Simulation summary

formula  space group  system  theory  remark  result
Ir(C2H4)2(acac) adsorbate on Ir(111)  -  acac: acetylacetonate  r²SCAN+rVV10//rev-vdW-DF2  the same calculation in rev-vdW-DF2 missed its lab check  energy of adsorption (negative = exothermic) -3.06 eV; formation energy ΔE_f with respect to solid iridium and gaseous CH4, H2O and H2 8.57 eV
amorphous HfO2 with 6.7 OH per nm²  -  reaction [C6H6N]* + MoCl5 → Cl* + [C6H6N]MoCl4 at a full inhibitor layer of aniline (bound by aniline + OH* → C6H6N* + H2O; 4.2 per nm²), less one molecule per cell,, 1.19 nm² cell, gas at 10 Pa  transition-state theory on rev-vdW-DF2//r²SCAN+rVV10  not checked against measurements; one patch of a glass that a learned potential made; with estimated vibrations  base-10 logarithm of the unimolecular rate constant from the adsorbed state in s⁻¹ at 400 °C 7.9
the reaction (CH3)2NNH2* → CH3N(CH2)NH2* + H* on Cu(111)  -  -  harmonic transition-state theory on r²SCAN+rVV10//rev-vdW-DF2  the same calculation in rev-vdW-DF2 missed its lab check on barriers  log10(k_f/s⁻¹) at 200 °C 2.1; log10(k_f/s⁻¹) at 300 °C 4.1; log10(k_f/s⁻¹) at 400 °C 5.4; log10 of the reverse rate coefficient in s⁻¹ per surface site at 300 °C, for unit coverages of the reacting species 7.2; log10 of the reaction probability per incident gas molecule at 300 °C -3.6
Si2N2O  Cmc21  Ti on Si's site, charge -2, spin 1, about C1 symmetry, nucleus: Si with 1 O at 1.64 Å and 3 N at 1.64 to 1.75 Å, 3.01 Å from the atom with the most spin  DFT-HSE06  this charge is never the stable one; the ground state is unsure  integrated spin magnetization in the atom's Voronoi volume 0.012 electrons; spin-up minus spin-down s occupation in the atom's PAW sphere 0.003 electrons; p-projected spin magnetization within the atom's PAW sphere 0.002 electrons; N_d↑ − N_d↓ in the atom's PAW sphere 0.003 electrons
alpha-quartz SiO2  -  C_i defect, charge -1, C1 symmetry  DFT-r2SCAN  -  C-O bond distance at the defect site 1.345 Å; net spin magnetic moment 1 Bohr magnetons
α-GaN  -  Al_Ga defect, neutral, averaged over directions  r²SCAN + T-matrix and Boltzmann transport  this method missed its lab check  lattice thermal conductivity κ_L (300 K, 1e17 defects/cm³) 240 W m-1 K-1; lattice thermal conductivity at 300 K for a defect concentration of 1 × 10¹⁸ cm⁻³ 239 W m-1 K-1; lattice thermal conductivity κ_l (300 K, 1e19 defects/cm³) 226 W m-1 K-1; κ_ph (T = 300 K, N_def = 1 × 10²⁰ cm⁻³) 173 W m-1 K-1; κ_L at 300 K with 1 × 10²¹ defects/cm³ 91.4 W m-1 K-1
clean (110) surface of tungsten  -  Mo(CO)6 adsorbed on a full inhibitor layer of hexafluoroacetylacetone (enol) (bound by Hhfac → C5HO2F6* + ½ H2; 2.0 per nm²), 1.48 nm² cell, gas at 10 Pa  transition-state theory on r²SCAN+rVV10  not checked against measurements; with estimated vibrations  common logarithm of the fraction of sites occupied by the intact molecule at equilibrium at 250 °C, disregarding reactions -7.5
bond scission in cyclo[C(CH(CH3)2)CH2CH2CH(CH3)CHCH]* that forms cyclo[C(CH(CH3)2)CH2CH2C(CH3)CHCH]* and an adatom of H on Ru(10-11)  -  -  rev-vdW-DF2  this method missed its lab check  E_TS − E_IS, with the adsorbed reactant as initial state 0.14 eV
(10-10) surface of fluorinated wurtzite-type ZnO, 11.9 F atoms/nm²  -  ligand transfer F* + BBr3 → Br* + BFBr2, which hands Br to a top Zn atom (originally bonded to 4 F and 1 O), 1.34 nm² cell  transition-state theory on r²SCAN+rVV10  this method missed its lab check on barriers; a barrierless path may exist; a higher saddle may lie on the way; much of the barrier may be the way back from a partly reacted state; the barrier may be largely the molecule's release from another site; the surface is metastable, as it has a lower form  log10 of the first-order rate constant in s⁻¹ for reaction of the adsorbed reactant at 150 °C 6.3; log10 of the first-order rate constant in s⁻¹ for reaction of the adsorbed reactant at 250 °C 7.8; log10 of the first-order rate constant in s⁻¹ for reaction of the adsorbed reactant at 350 °C 8.8
Si(100)-(2×1), with one H on each dimer atom  -  reaction Si-H* + AlMe2(OiPr) → Si-AlMe(OiPr)* + CH4 (ligand exchange on a hydrogen-ended surface), 1.18 nm² cell  HSE06-D3(BJ)//r²SCAN+rVV10  not checked against measurements  ΔE_ads before reaction (negative if bound) -0.67 eV; E(separated products) − E(separated reactants) -0.97 eV; reaction energy to the adsorbed product state, referenced to the separated reactants, before desorption -1.19 eV; desorption energy of the gaseous product 0.22 eV
Ge dangling bond (backed by three Si) with added H near the interface of SiO2 on relaxed Si0.75Ge0.25(001)  -  0.6 Å into the Si0.75Ge0.25 from interface 2  HISS  one site in one model; shallow levels aren't counted; a lower structure may be missing  equilibrium defect charge state across the full band gap of Si0.75Ge0.25 0.00 e
gaseous Sr(O2CH)2  -  name: bis(formato)strontium  ωB97M-V//ωB97X-D3(BJ)  -  O 2p character of the vertically ionized orbital 78 %; H 1s character of the vertically ionized orbital 15 %; root-mean-square orbital radius r_rms of the electron removed by vertical ionization 2.8 Å
gas-phase reaction Al(C2H5)F2 → AlF2 + C2H5  -  -  a collision-limit estimate on ωB97M-V//PBE0-D3(BJ) with Lindemann falloff  not checked against measurements  upper bound on the rate constant as log10(k/s⁻¹), 300 °C, 100 Pa N2 -11.8
4H-SiC  -  (N_i + O_i) complex, 4H polytype, charge 0, spin 1/2, about Cs symmetry, nucleus: C with 4 Si at 1.84 to 1.91 Å, 2.67 Å from the atom with the most spin, mean of 2 alike  DFT-HSE06  this charge is never the stable one  ¹³C hyperfine tensor eigenvalue with the smallest absolute value 10.7 MHz; intermediate-magnitude principal value of the ¹³C hyperfine tensor 10.8 MHz; principal ¹³C hyperfine coupling constant of largest magnitude 17.5 MHz; core contribution to A_iso(¹³C) -1.88 MHz
reaction Co(iPr-amd)2(g) + 2 SiH3N(CH3)2(g) → CoSi2(s) + 2 HN(CH3)2(g) + 2 CH3CCH(g) + 4 CH3CN(g) + C2H4(g) + 7 H2(g)  -  iPr-amd: N,N'-diisopropylacetamidinate  rev-vdW-DF2  this method missed its lab check, putting depositions too far uphill  electronic reaction energy ΔE_r 9.13 eV; ΔG at 200 °C with each gas at 1 bar -1.56 eV; ΔG at 300 °C with each gas at 1 bar -3.45 eV; ΔG at 400 °C with each gas at 1 bar -5.33 eV
0.5 ML O(3-fold hollow)/Mo(110)-(2×1)  -  C atom (bonded to 3 H and C) of intact adsorbed EtI, coverage 0.89 per nm²  r²SCAN ΔSCF on r²SCAN+rVV10 geometries  its lab check passed, but had no case like this  C 1s core-level binding energy relative to E_F (calibrated against one experimental peak) 285.05 eV